DFT results

Compound  Space group  System  Method  Remark  Result
A15 Ti3Ir  -  Zn-for-Ti substitution, doped with 16.7% zinc  r2SCAN-L  -  DOS within ~0.4 eV of E_F 1.074 states/eV per atom
tetragonal Al4P2AsSb  I-4  Si-for-P substitution (site 1 of 2), substituted fraction x = 1/8  optB88-vdW  doubtful  net spin magnetisation per cell 0.331 μB; maximum local spin moment 0.111 μB
orthorhombic CaFeO3 (calcium iron oxide)  Pnma  (100) surface, 5.3 Å thick layer  GGA-PBEsol  -  surface energy 0.96 J m-2
hexagonal Pd-Cu-Sn compound PdCu2Sn2  P-6m2  -  GGA-PBEsol  -  DOS within ~0.2 eV of E_F 0.281 states/eV per atom; Hill shear modulus 31.46 GPa; Hill-averaged Young's modulus 86.26 GPa; C11 158.1 GPa; C12 114.1 GPa; C13 57.76 GPa
RbCaCO3F  P-6m2  (11-20) surface, 12.8 Å film  HSE12  -  EA 1.17 eV
orthorhombic Ba-Pt-Pd-Ga compound Ba2Pt3PdGa4  C222  Sn-for-Ga substitution (site 2 of 3), substituted fraction x = 1/12  HSE  -  DOS within ~0.4 eV of E_F 0.423 states/eV per atom
orthorhombic Hf8AlGaGe2B4  Imm2  -  PET-OMat-S (machine-learned potential)  -  E_f -0.51 eV per atom
KN2O2SF5  P21/m  H substituting for O (2-fold site), 1 in 8  rVV10  doubtful  calculated largest energy gap near the Fermi level 1.401 eV
Yb4Rh7Ge6  Im-3m  -  r²SCAN  4f moments left out  DOS within ~0.4 eV of E_F 0.371 states/eV per atom; maximum local spin moment 0.000 μB
cubic Sc2Ni2O7 (scandium nickel oxide)  Fd-3m  Pt-for-Ni substitution, substituted fraction x = 1/8  HSE  -  calculated largest energy gap near the Fermi level 1.841 eV; calculated E_gap (HOMO-LUMO) 1.841 eV
MoCr  -  (110) film, about 10 Å thick, with W for the outermost Cr  GGA-PBEsol  -  work function φ 5.04 eV
Ni6InSb  P-6m2  neutral H interstitial, 24-atom cell  HSEsol  -  DOS within ~0.4 eV of E_F 0.396 states/eV per atom
tetragonal ordered Rb0.5Li0.5Br  P4/nmm  Se-for-Br substitution (6-fold site), substituted fraction x = 1/16  r²SCAN  doubtful: the cell's symmetry or starting geometry may have kept it from a lower structure  substitutional energy 3.12 eV
rhombohedral Ga5Al3N4P4  R3m  neutral P vacancy (next to 1 Al and 3 Ga), supercell of 48 atoms  GGA-PBEsol  -  calculated E_gap (HOMO-LUMO) 0.000 eV
monoclinic Mg-Ni-In compound MgNi6In5  C2/m  -  GGA-PBEsol  -  Debye temperature from elastic constants 311.0 K
tetragonal Ti-Fe-Pd compound Ti3Fe2Pd(110) surface  P4/mmm  10.1 Å thick layer  TM  -  work function φ 4.38 eV
Sc4SbTe3  I4/mmm  neutral Te vacancy (site 1 of 2), 32-atom cell, from the pure elements  LDA  doubtful: it includes the strain energy of another functional's geometry  formation enthalpy 4.00 eV
ZrNbSe2Te2  C2/m  -  BEEF-vdW  -  DOS within ~0.4 eV of E_F 0.436 states/eV per atom
orthorhombic InGa2P3 (indium gallium phosphide)  Pmn21  neutral Ga on the P site (next to 1 Ga and 3 In), supercell of 24 atoms  LDA  doubtful  net spin magnetisation per cell 0.181 μB; maximum local spin moment 0.041 μB
RhAl8  I4/mmm  (100) surface, 16.8 Å film  MACE-MPA-0 (machine-learned potential)  -  surface energy 0.92 J m-2
Ti6Ru4CuRh  I4/mmm  -  GGA-PBEsol  -  DOS within ~0.4 eV of E_F 0.595 states/eV per atom; mixing energy relative to Ti3Ru2Cu and Ti3Ru2Rh in the P4/mmm structure -3.288 meV atom⁻¹
hexagonal Ca-Y-Pd-Ga compound CaYPd4Ga2  P-6m2  neutral Y on the Ga site, supercell of 32 atoms  HSE  -  DOS within ~0.4 eV of E_F 0.391 states/eV per atom
tetragonal Y2HfN3 (yttrium hafnium nitride)  I4/mmm  La-for-Y substitution, substituted fraction x = 1/10  GGA-PBEsol  -  DOS within ~0.4 eV of E_F 0.186 states/eV per atom
monoclinic FePdSb4 (iron palladium antimonide)  P21/c  -  PET-OMat-S (machine-learned potential)  -  E_f -0.11 eV per atom